At the r²SCAN level, Co20Al3B6 (Fm-3m) (at 300 K) shows a cubic forces at classical thermal displacements percent of harmonic of 16, a four phonon percent of heat carrying phonons scattering of 4 and a tunnelling percent of conductivity of 5.
According to r²SCAN, MoFeGe (F-43m) (temperature: 300 K) has a cubic forces at classical thermal displacements percent of harmonic of 11, a four phonon percent of heat carrying phonons scattering of 3 and a tunnelling percent of conductivity of 0.00.
At the r²SCAN+rVV10 level, Ca<sub>2</sub>MgAs<sub>2</sub> (Cmc2<sub>1</sub>) (temperature: 600 K) shows a cubic forces at classical thermal displacements percent of harmonic of 24, a four phonon percent of heat carrying phonons scattering of 9 and a tunnelling percent of conductivity of 13.
According to r²SCAN+U, CuCo2(AsO4)2 (P-1) (at 300 K) has a cubic forces at classical thermal displacements percent of harmonic of 16, a four phonon percent of heat carrying phonons scattering of 7 and a tunnelling percent of conductivity of 4.